With PET-MAD-S 1.6 (machine-learned potential), we obtain for ScAl3N4 in Amm2, No. 38 (ε_biax = -1% in the (010) plane) an orientation-averaged phonon thermal conductivity at room temperature of 93.77 W m⁻¹ K⁻¹ and an isotropic average of the lattice thermal conductivity tensor at room temperature in the absence of isotopic disorder of 93.84 W m⁻¹ K⁻¹.
Calculations on rhombohedral germanium(II) telluride (ε_biax = -0.8% in the (10-10) plane) with DFT-PBEsol yield a lowest ω_opt(Γ) (< 0 if imaginary) of 61.88 cm-1, an orientation-averaged phonon thermal conductivity at room temperature of 4.487 W m⁻¹ K⁻¹, a basal-plane (⊥ c) lattice thermal conductivity at room temperature of 4.749 W m⁻¹ K⁻¹, a phonon thermal conductivity along the c-axis at room temperature of 3.963 W m⁻¹ K⁻¹ and an isotropic average of the lattice thermal conductivity tensor at room temperature in the absence of isotopic disorder of 4.590 W m⁻¹ K⁻¹. Experiment gives unstrained GeTe (R3m) a thermal conductivity of 7 W/(m K) (300 K).